DFT results

cobalt ditelluride (CoTe2) [Pnnm] by DFT (PBEsol) → near-Fermi-level density of states (DOS, window half-width ≈ 0.2 eV) 0.852 states/eV per atom, isotropic shear modulus μ (Hill approximation) 49.92 GPa, Young's modulus (Voigt–Reuss–Hill average) 128.7 GPa, Poisson's ratio (Hill) 0.289, longitudinal sound velocity vl (polycrystalline) 4.503 km s⁻¹, shear sound speed (polycrystalline) 2.453 km s⁻¹
AlLu2Si2 [Immm] by AM05 → near-Fermi-level density of states (DOS, window half-width ≈ 0.2 eV) 0.441 states/eV per atom
Ti2NbPt [Fm-3m] by DFT (PBEsol) → near-Fermi-level density of states (DOS, window half-width ≈ 0.2 eV) 0.979 states/eV per atom, mean magnitude of the group velocity on the Fermi surface 2.890 10⁵ m/s, isotropic shear modulus μ (Hill approximation) 74.60 GPa, Young's modulus (Voigt–Reuss–Hill average) 197.6 GPa, elastic tensor component C11 309.4 GPa, elastic tensor component C12 126.5 GPa
Y2TeS [R3m] by HSE06 hybrid DFT (remark: doubtful: the average over energy may be far from the value at the Fermi level itself, and can even change the other way) → near-Fermi-level density of states (DOS, window half-width ≈ 0.2 eV) 0.137 states/eV per atom
TaZr2N3 [Immm] by DFT (PBEsol) → near-Fermi-level density of states (DOS, window half-width ≈ 0.2 eV) 0.354 states/eV per atom, isotropic shear modulus μ (Hill approximation) 161.3 GPa, Young's modulus (Voigt–Reuss–Hill average) 409.8 GPa, Poisson's ratio (Hill) 0.270, longitudinal sound velocity vl (polycrystalline) 7.177 km s⁻¹, shear sound speed (polycrystalline) 4.029 km s⁻¹
Ga2MoVZr2 [P-4m2] by HSE06 hybrid DFT → near-Fermi-level density of states (DOS, window half-width ≈ 0.2 eV) 0.492 states/eV per atom, isotropic shear modulus μ (Hill approximation) 60.65 GPa, Young's modulus (Voigt–Reuss–Hill average) 161.1 GPa, elastic tensor component C11 194.0 GPa, elastic tensor component C12 180.5 GPa, elastic tensor component C13 88.93 GPa
Ti6GaSi [P-6m2] by DFT (PBEsol) → near-Fermi-level density of states (DOS, window half-width ≈ 0.2 eV) 0.746 states/eV per atom, isotropic shear modulus μ (Hill approximation) 28.75 GPa, Young's modulus (Voigt–Reuss–Hill average) 80.53 GPa, elastic tensor component C11 162.8 GPa, elastic tensor component C12 151.5 GPa, elastic tensor component C13 82.40 GPa
InCu6Mg [P-6m2] by r2SCAN meta-GGA → near-Fermi-level density of states (DOS, window half-width ≈ 0.2 eV) 0.308 states/eV per atom
AlNi2 [Cmc2_1] by r2SCAN+rVV10 → near-Fermi-level density of states (DOS, window half-width ≈ 0.2 eV) 0.715 states/eV per atom
Mo3NbTa [I4mm] by r2SCAN meta-GGA → near-Fermi-level density of states (DOS, window half-width ≈ 0.2 eV) 0.525 states/eV per atom, direction-averaged Drude plasma frequency 7.012 eV, intraband plasma energy for polarisation parallel to the basal plane 7.328 eV, intraband plasma energy for polarisation parallel to the c axis 6.334 eV, directionally averaged resistivity–mean free path product 8.021 10⁻¹⁶ Ω m², product of resistivity and electron mean free path in the ab plane 7.353 10⁻¹⁶ Ω m²
TiNbB4 [P6/mmm], in the ZrTiB4 lattice by HSEsol+SOC → near-Fermi-level density of states (DOS, window half-width ≈ 0.2 eV) 0.227 states/eV per atom
YGa2 [Cmcm], on the lattice of ScGa2 by DFT (PBEsol) → near-Fermi-level density of states (DOS, window half-width ≈ 0.2 eV) 0.475 states/eV per atom
Sn3Se4Te2 [P-3m1] by LDA (VWN) → near-Fermi-level density of states (DOS, window half-width ≈ 0.2 eV) 0.257 states/eV per atom
Ni2CuSc3 [P4/mmm] by HSE06 hybrid DFT → near-Fermi-level density of states (DOS, window half-width ≈ 0.2 eV) 0.516 states/eV per atom
AlRuTi4C2 [P-6m2], in the Zr4RuAlC2 lattice by DFT-LDA → near-Fermi-level density of states (DOS, window half-width ≈ 0.2 eV) 0.707 states/eV per atom
Lu4SnC2Sb [P-6m2], on the lattice of Sc4SnC2Sb by r2SCAN+SOC → near-Fermi-level density of states (DOS, window half-width ≈ 0.2 eV) 0.289 states/eV per atom
SnCuBa [Imm2] by HSE06 hybrid DFT → near-Fermi-level density of states (DOS, window half-width ≈ 0.2 eV) 0.212 states/eV per atom
AuMgSrSi2 [I-4m2] by SG4 → near-Fermi-level density of states (DOS, window half-width ≈ 0.2 eV) 0.236 states/eV per atom
CuNiTi [I4mm] by r2SCAN meta-GGA → near-Fermi-level density of states (DOS, window half-width ≈ 0.2 eV) 0.425 states/eV per atom, mean magnitude of the group velocity on the Fermi surface 3.835 10⁵ m/s
Ba2Zn2SiPb [P-6m2] by N12 → near-Fermi-level density of states (DOS, window half-width ≈ 0.2 eV) 0.417 states/eV per atom
SnPt2Rh [P4/mmm], +1.2% axial strain in the [110] direction by r2SCAN+SOC → near-Fermi-level density of states (DOS, window half-width ≈ 0.2 eV) 0.591 states/eV per atom, mean magnitude of the group velocity on the Fermi surface 3.025 10⁵ m/s, strain energy per atom 1.826 meV per atom, uniaxial tensile stress (negative in compression) 2.878 GPa
Ca3PdAg2 [P4/mmm] by DFT (PBEsol) (remark: doubtful) → near-Fermi-level density of states (DOS, window half-width ≈ 0.2 eV) 0.514 states/eV per atom
Ga2In2Zn4SrBa [Amm2] by DFT (PBEsol) (remark: doubtful) → near-Fermi-level density of states (DOS, window half-width ≈ 0.2 eV) 0.382 states/eV per atom
L12 Co3Ti [Pm-3m], +2.4% biaxial strain parallel to (110), zero out-of-plane strain by DFT-LDA → near-Fermi-level density of states (DOS, window half-width ≈ 0.2 eV) 1.357 states/eV per atom, mean magnitude of the group velocity on the Fermi surface 2.147 10⁵ m/s, near-EF spin polarization -60.50 %, max. atomic spin moment ms 1.040 μ_B
Ir2CaBP [I4mm] by MS-B86bl → near-Fermi-level density of states (DOS, window half-width ≈ 0.2 eV) 0.245 states/eV per atom
Ni2Nb [Cmcm] by HSE06 hybrid DFT → near-Fermi-level density of states (DOS, window half-width ≈ 0.2 eV) 0.370 states/eV per atom
Ag4Au3 [Immm] by DFT-LDA → near-Fermi-level density of states (DOS, window half-width ≈ 0.2 eV) 0.243 states/eV per atom
Ir3WTi4 [I4/mmm] by HSE06 hybrid DFT → near-Fermi-level density of states (DOS, window half-width ≈ 0.2 eV) 0.417 states/eV per atom
Rh3Zr2Y [P4/mmm] by r2SCAN+SOC → near-Fermi-level density of states (DOS, window half-width ≈ 0.2 eV) 0.768 states/eV per atom
Ag2CaGe2 [I4/mmm] by HSE06 hybrid DFT → near-Fermi-level density of states (DOS, window half-width ≈ 0.2 eV) 0.252 states/eV per atom
Pt2NiSi6 [P-3m1] by mBEEF → near-Fermi-level density of states (DOS, window half-width ≈ 0.2 eV) 0.271 states/eV per atom
Sn3AgCa [I4mm] by WC → near-Fermi-level density of states (DOS, window half-width ≈ 0.2 eV) 0.356 states/eV per atom